[PET-OMat-S (machine-learned potential)] La₄SnSiGe₄ (space group No. 83) (remark: without LO-TO splitting): maximum zone-center phonon frequency (no LO-TO splitting) = 196 1/cm
[GGA-PBEsol] MnInF6 (space group R-3m) (remark: without LO-TO splitting): maximum zone-center phonon frequency (no LO-TO splitting) = 596 1/cm
[rigid-ion Morse (force field)] magnesium titanium oxide Mg₆TiO₈ (space group No. 225), +1% axial strain in the [001] direction (remark: without LO-TO splitting): maximum zone-center phonon frequency (no LO-TO splitting) = 778 1/cm
[rVV10] SrAs4O6Br2 (space group I4/mmm) (remark: without LO-TO splitting): maximum zone-center phonon frequency (no LO-TO splitting) = 479 1/cm
[GGA-PBEsol] Li7Ga (space group P-1) (remark: without LO-TO splitting): maximum zone-center phonon frequency (no LO-TO splitting) = 378 1/cm
[PET-OMat-S (machine-learned potential)] SrCd5 (space group F-43m) (remark: without LO-TO splitting): maximum zone-center phonon frequency (no LO-TO splitting) = 159 1/cm
[PET-OMat-S (machine-learned potential)] TiMo₃Co₈ intermetallic (space group No. 156) (remark: without LO-TO splitting): maximum zone-center phonon frequency (no LO-TO splitting) = 385 1/cm
[r²SCAN] CrNi₂Ga intermetallic (space group No. 123) (remark: without LO-TO splitting): maximum zone-center phonon frequency (no LO-TO splitting) = 288 1/cm
[PET-OMat-S (machine-learned potential)] lead tin telluride PbSn₂Te₃ (space group No. 164) (remark: without LO-TO splitting): maximum zone-center phonon frequency (no LO-TO splitting) = 128 1/cm
[WC] Y₂PtZn intermetallic (space group No. 123) (remark: without LO-TO splitting): maximum zone-center phonon frequency (no LO-TO splitting) = 195 1/cm
[GGA-PBEsol] NbFe₄Co intermetallic (space group No. 216) (remark: without LO-TO splitting): maximum zone-center phonon frequency (no LO-TO splitting) = 426 1/cm
[MACE-MPA-0 (machine-learned potential)] Co₂Al intermetallic (space group No. 194) (remark: without LO-TO splitting): maximum zone-center phonon frequency (no LO-TO splitting) = 357 1/cm